Task: estimate the transition-state theory on HSE06-D3(BJ)//r2SCAN+rVV10 result for tetraisopropoxohafnium adsorbed on amorphous HfO2 with 6.7 OH per nm² (2.39 nm² cell, gas at 10 Pa) (remark: not checked against measurements; one patch of a glass that a learned potential made).
Answer: log10 θ_eq of the intact molecule at 250 °C, neglecting reactions 0.0